DFT results

Compound & Symmetry & Case & Theory & Remark & Result & expt. \\
\hline
MgIn$_2$TiN$_4$ & P$\bar{6}$m2 & - & DFT (PBEsol) & without LO-TO splitting & highest optical phonon frequency at Γ 577 cm⁻¹ & - \\
wulfenite (PbMoO4) & I41/a & (001) surface, 12.0 Å film & DFT (PBE) & - & calculated VBM–CBM gap 2.53 eV & - \\
ordered Sc$_{0.4}$In$_{0.2}$Ga$_{0.4}$N & Cm & - & PET-OMAD-S+D3(BJ) (machine-learned potential) & - & Θ$_D$ (elastic) 627.1 K & - \\
SrCa2F6 & P-3m1 & (10-10) surface, 10.2 Å film & HSE06@PBE & - & valence band maximum below the vacuum level 9.03 eV & - \\
body-centered cubic vanadium metal (311) & - & 5.0 Å film & PET-OMat-S (machine-learned potential) & - & surface energy 2.66 J m⁻² & V (bcc, Im-3m): mean surface energy = 2.5 J/m² \\
K$_2$Ge$_2$CS (11$\bar{2}$0) & P3m1 & 7.0 Å film & PBE+D3(BJ) & doubtful: it includes the strain energy of another functional's geometry & surface energy 0.02 J m⁻² & - \\
Ti$_3$CN$_2$ & Immm & neutral Ti vacancy (V$_{Ti}$) (site 1 of 2), 30-atom cell, from the pure elements & DFT (PBEsol) & - & formation energy E$_f$ 5.20 eV & - \\
MoSeTe & P6$_3$mc & sheet, 2 layers & rVV10 & doubtful & valence band maximum below the vacuum level 4.33 eV & - \\
HfZr$_2$SnO$_8$ & P$\bar{1}$ & - & rSCAN & - & hole eff. mass (directional harmonic avg.) 1.832 m0 & - \\
KLaHfTiO$_6$ & F$\bar{4}$3m & - & HSE06 hybrid DFT & - & calculated VBM–CBM gap 3.83 eV & - \\
In & - & (001) film, about 9 Å thick, with Au for the outermost In & r2SCAN meta-GGA & doubtful & density of states N(E) averaged over approximately E$_F$ ± 0.2 eV 0.312 states/eV per atom & - \\
Cd$_3$Zn$_3$Se$_3$TeS$_2$ & Cm & - & HSE06 hybrid DFT & - & calculated VBM–CBM gap 1.93 eV & - \\
B31 nickel monosilicide (001) & - & 8.3 Å film & revPBE & doubtful: it includes the strain energy of another functional's geometry & surface energy 1.94 J m⁻² & - \\
CaMg3H8 & Immm & Ga substituting for Mg (site 1 of 2), 1 in 6 & DFT (PBE) & doubtful & cell spin magnetic moment 0.481 μB; largest on-site spin moment 0.082 μB & - \\
ordered AgAl$_{0.5}$Ga$_{0.5}$AsI (100) & C2 & 6.1 Å film & HSE06@PBE & - & calculated lowest direct band-gap energy E$_{dir}$ 2.108 eV & - \\
Ge$_3$C & P3m1 & - & DFT (PBE) & - & cell parameter a 3.642 Å; lattice parameter c 6.184 Å & - \\